First-principles data

According to r2SCAN, Sb₃AsS₆ in Pmc2₁ has a ΔH_f of -0.25 eV/atom.
At the r2SCAN+U level, Bi₂MgMnO₆ in R3 shows a ΔH_f of -1.87 eV/atom.
According to r2SCAN, chalcopyrite lithium thioindate has a ΔH_f of -1.13 eV/atom.
At the optB86b-vdW level, cadmium metagermanate ilmenite in R-3 shows a ΔH_f of -1.59 eV/atom.
At the r2SCAN+rVV10 level, CuIn₃P₂S₂ in P-4m2 shows a ΔH_f of -0.48 eV/atom.
According to PBEsol, HfTiAl in P6₃/mmc has a ΔH_f of -0.23 eV/atom.
At the r2SCAN level, Zr₂TiN in P6₃/mmc shows a ΔH_f of -0.92 eV/atom.
At the r2SCAN level, Cs₂LiTbCl₆ in Fm-3m shows a ΔH_f of -2.46 eV/atom.
According to r2SCAN, Tc₂FeRh in I-4m2 has a ΔH_f of 0.02 eV/atom.
According to r2SCAN, Li3HoP2 in P-3m1 has a ΔH_f of -1.16 eV/atom.
At the r2SCAN+rVV10 level, cesium chlorochromate (CsCrO₃Cl) in Pnma shows a ΔH_f of -1.96 eV/atom.
At the HSEsol level, BaHg₃Cd₈S₁₂ in P1 shows a ΔH_f of -0.72 eV/atom.
At the LDA level, La₄PdCu₃ in Pm shows a ΔH_f of -0.28 eV/atom.
At the HSE06 level, La₂TaNbO₈ in I-4m2 (NM calculation) shows a ΔH_f of -3.25 eV/atom.
At the r2SCAN+rVV10 level, Ho₄OsTe in Pnma shows a ΔH_f of -0.73 eV/atom.
At the r2SCAN+rVV10 level, Hg₂₄Zn₇NbSe₃₂ in I-42m shows a ΔH_f of -0.35 eV/atom.